* polar orthorhombic (Pca21) ZrO2 with Ca on 3.12% of the cation sites and Ta on 6.25% of the cation sites, stress-free, one quasi-random Zr29Ta2CaO64 cell, uniform polarization reversal with the polar and spacer layers swapping roles: HSE06 on r2SCAN+rVV10 geometries (remark: the band's highest image may be no saddle; another path to the same state is lower) calculated electronic band gap (at the transition state) 5.81 eV
* breakdown of CC(O)CHC(C)O already adsorbed on rhodium (211) into CHC(C)O* and CCO*: harmonic transition-state theory on RPBE//rev-vdW-DF2 decadic logarithm of the forward rate coefficient in s⁻¹ at 200 °C 4.3, decadic logarithm of the forward rate coefficient in s⁻¹ at 300 °C 6.1, decadic logarithm of the forward rate coefficient in s⁻¹ at 400 °C 7.3, common logarithm of the rate constant of the back reaction in s⁻¹ per site, at 300 °C and unit coverages 1.0